At the ωB97M-V//ωB97X-D3(BJ) level, the gas-phase dissociative electron attachment e⁻ + AlF2Cl → AlFCl + F⁻ (remark: not checked against measurements) shows a thermochemical threshold at 0 K of 3.30 eV.
At the r2SCAN-D4//ωB97X-D3(BJ) level, dissociative attachment of a free electron to an isolated CoO molecule to form Co⁻ and O (remark: not checked against measurements) shows a thermochemical threshold at 0 K of 3.59 eV.
At the CCSD(T)//ωB97X-D3(BJ) level, the gas-phase ion-pair process e⁻ + RhCl(OH) → RhCl⁺ + OH⁻ + e⁻ (remark: not checked against measurements) shows a thermochemical threshold at 0 K of 10.25 eV.
According to ωB97M-V//ωB97X-D3(BJ), the gas-phase dissociative electron attachment e⁻ + Mo(O)MeCl → Mo(O)Me⁻ + Cl (remark: not checked against measurements; a ground state's spin is unsure) has a thermochemical threshold at 0 K of 3.59 eV.
According to PBE0-D3(BJ)//ωB97X-D3(BJ), electron-impact ion-pair formation from gas-phase ReOF giving ReF⁺ and O⁻ (remark: not checked against measurements) has a thermochemical threshold at 0 K of 13.31 eV.
At the B2GP-PLYP-D3(BJ)//ωB97X-D3(BJ) level, the reaction HfOCl(g) + e⁻ → HfO⁻(g) + Cl(g) (remark: not checked against measurements) shows a thermochemical threshold at 0 K of 3.80 eV.
According to B2GP-PLYP-D3(BJ)//ωB97X-D3(BJ), the gas-phase dissociative electron attachment e⁻ + PCl2(NHtBu) → PCl(NHtBu)⁻ + Cl (remark: not checked against measurements) has a thermochemical threshold at 0 K of 2.21 eV.
According to ωB97M-V//ωB97X-D3(BJ), the gas-phase dissociative ionization e⁻ + MoSCl → MoS + Cl⁺ + 2 e⁻ (remark: not checked against measurements) has a thermochemical threshold at 0 K of 17.44 eV.
At the PBE0-D3(BJ)//ωB97X-D3(BJ) level, the reaction TiF(NH3)(g) + e⁻ → TiF(g) + NH3⁺(g) + 2e⁻ (remark: not checked against measurements; a ground state's spin is unsure) shows a thermochemical threshold at 0 K of 10.99 eV.
According to r2SCAN-D4//ωB97X-D3(BJ), the gas-phase dissociative electron attachment e⁻ + Zn(NMe2)2 → Zn(NMe2)⁻ + NMe2 (remark: not checked against measurements) has a thermochemical threshold at 0 K of 1.38 eV.
According to CCSD(T)//ωB97X-D3(BJ), the gas-phase DEA channel GeH(OH)3 + e⁻ → GeH(OH)2⁻ + OH (remark: not checked against measurements) has a thermochemical threshold at 0 K of 2.67 eV.
According to r2SCAN-D4//ωB97X-D3(BJ), the reaction Sc(SiH3)Cl2(g) + e⁻ → ScCl2(g) + SiH3⁺(g) + 2e⁻ (remark: not checked against measurements) has a thermochemical threshold at 0 K of 10.66 eV.
At the ωB97M-V//ωB97X-D3(BJ) level, the gas-phase dissociative ionization e⁻ + CHF=CH → CHFC⁺ + H + 2 e⁻ (parent molecule: 2-fluorovinyl radical) (remark: not checked against measurements) shows a thermochemical threshold at 0 K of 14.89 eV.
According to ωB97M-V//ωB97X-D3(BJ), the gas-phase dissociative ionization e⁻ + Ru(PH3) → Ru⁺ + PH3 + 2 e⁻ (remark: not checked against measurements; a species has a lower, rearranged form; an atom's spin-orbit lowering may be too small) has a thermochemical threshold at 0 K of 8.14 eV.
According to r2SCAN-D4//ωB97X-D3(BJ), the gas-phase DEA channel Zr(NH2)3 + e⁻ → Zr(NH2)2⁻ + NH2 (remark: not checked against measurements) has a thermochemical threshold at 0 K of 4.00 eV.
According to CCSD(T)//ωB97X-D3(BJ), the electron-induced loss of a singly charged iodine cation from gas-phase CH2I leaving neutral CH2 and 2 free electrons (remark: not checked against measurements) has a thermochemical threshold at 0 K of 13.00 eV.
At the B2GP-PLYP-D3(BJ)//ωB97X-D3(BJ) level, the gas-phase dissociative electron attachment e⁻ + SiBr(NMe2) → SiBr + NMe2⁻ (remark: not checked against measurements) shows a thermochemical threshold at 0 K of 3.54 eV.
At the ωB97M-V//ωB97X-D3(BJ) level, the gas-phase ion-pair process e⁻ + CF3CF2CHF2 → CHF2CF2⁺ + CF3⁻ + e⁻ (parent molecule: 1,1,1,2,2,3,3-heptafluoropropane) (remark: not checked against measurements) shows a thermochemical threshold at 0 K of 11.00 eV.
According to PBE0-D3(BJ)//ωB97X-D3(BJ), the gas-phase dissociative electron attachment e⁻ + Ge(OH)(dmap) → Ge(dmap) + OH⁻ (dmap: 1-dimethylamino-2-propoxo) (remark: not checked against measurements) has a thermochemical threshold at 0 K of 2.65 eV.
At the ωB97M-V//ωB97X-D3(BJ) level, the gas-phase dissociative ionization e⁻ + NiCp → Ni⁺ + Cp + 2 e⁻ (remark: not checked against measurements; unsure, as CCSD(T) disagrees) shows a thermochemical threshold at 0 K of 10.43 eV.
At the PBE0-D3(BJ)//ωB97X-D3(BJ) level, the gas-phase electron-impact dissociative ionization Se(SiH3) + e⁻ → Se⁺ + SiH3 + 2e⁻ (remark: not checked against measurements) shows a thermochemical threshold at 0 K of 12.90 eV.
At the CCSD(T)//ωB97X-D3(BJ) level, the gas-phase dissociative ionization e⁻ + Si(tBu)Cl2 → SiCl2 + tBu⁺ + 2 e⁻ (remark: not checked against measurements) shows a thermochemical threshold at 0 K of 8.53 eV.
At the PBE0-D3(BJ)//ωB97X-D3(BJ) level, the gas-phase dissociative ionization e⁻ + PCl2(NEt2) → PCl2⁺ + NEt2 + 2 e⁻ (remark: not checked against measurements) shows a thermochemical threshold at 0 K of 11.63 eV.
At the ωB97M-V//ωB97X-D3(BJ) level, Cl-atom loss on electron ionization of gaseous BCl2(OH2) (products: BCl(OH2)⁺ + Cl + 2 e⁻) (remark: not checked against measurements) shows a thermochemical threshold at 0 K of 11.00 eV.
At the CCSD(T)//ωB97X-D3(BJ) level, the gas-phase dissociative ionization e⁻ + GeMe2Cl → GeMe2⁺ + Cl + 2 e⁻ (remark: not checked against measurements) shows a thermochemical threshold at 0 K of 11.05 eV.
At the CCSD(T)//ωB97X-D3(BJ) level, the gas-phase dissociative electron attachment e⁻ + CH2Br → CH2⁻ + Br (remark: not checked against measurements) shows a thermochemical threshold at 0 K of 2.70 eV.
At the CCSD(T)//ωB97X-D3(BJ) level, the reaction SnH2F2(g) + e⁻ → SnH2F⁻(g) + F(g) (remark: not checked against measurements) shows a thermochemical threshold at 0 K of 2.75 eV.
According to PBE0-D3(BJ)//ωB97X-D3(BJ), the gas-phase dissociative electron attachment e⁻ + RuF3(NH2) → RuF2(NH2)⁻ + F (remark: not checked against measurements; a ground state's spin is unsure) has a thermochemical threshold at 0 K of 1.65 eV.
According to B2GP-PLYP-D3(BJ)//ωB97X-D3(BJ), the electron-induced loss of a singly charged hydrogen cation from gas-phase GaH2(OH) leaving neutral GaH(OH) and 2 free electrons (remark: not checked against measurements) has a thermochemical threshold at 0 K of 16.86 eV.
At the r2SCAN-D4//ωB97X-D3(BJ) level, the gas-phase electron-impact dissociative ionization e + IrCl3(OH) → IrCl3⁺ + OH + 2e (remark: not checked against measurements; a ground state's spin is unsure) shows a thermochemical threshold at 0 K of 12.02 eV.
At the ωB97M-V//ωB97X-D3(BJ) level, the gas-phase ion-pair formation e⁻ + WO2(NMe2)2 → WO(NMe2)2⁺ + O⁻ + e⁻ (remark: not checked against measurements) shows a thermochemical threshold at 0 K of 12.01 eV.
According to r2SCAN-D4//ωB97X-D3(BJ), the gas-phase ion-pair formation e⁻ + GaMe(PH3) → Ga(PH3)⁺ + CH3⁻ + e⁻ (remark: not checked against measurements) has a thermochemical threshold at 0 K of 7.97 eV.